Calculated properties

WNiB in Pnma
functional: GGA-PBEsol
magnetic moment: 0.00 μ_B/atom

Be3B2N4 in P63mc
functional: r²SCAN
K_0: 278 GPa

V5Ru in Cmmm
functional: r²SCAN
magnetic moment: 0.00 μ_B/atom

Sn3Se2S in Pnma
functional: r2SCAN+rVV10
formation energy: -0.49 eV/atom

Mo8TcS15 in P3m1
functional: HSE
calculated VBM–CBM gap: 0.99 eV

γ-GaSe in R3m
functional: vdW-DF-cx
theoretical density: 5.05 g/cc
E_compound − E_competing phases: -67 meV/atom
observed: GaSe (hexagonal): density = 5.03 g/cm³ (300 K)

Sr2ScRuO6 in P21/c
functional: r²SCAN
formation energy: -2.77 eV/atom

Mn13Ge2I24 in P-3
functional: r2SCANh
remark: the magnetic order is undecided
magnetic moment: 1.26 μ_B/atom

Hg26BeS27 in F-43m
functional: HSEsol
calculated VBM–CBM gap: 0.46 eV

Ag3F2 in Im-3m
functional: r2SCAN+rVV10
volume: 16.3 A^3/atom

Fe7Si3O10(OH)8 in P1
functional: r2SCAN+U+rVV10
calculated VBM–CBM gap: 0.81 eV

BaSrCeO4 in Pnma
functional: r²SCAN
elastic shear modulus: 41 GPa
Young's modulus (Y): 107 GPa